Task: estimate the r²SCAN result for CsPt2O3 [P-3m1].
Answer: ε∞ 5.58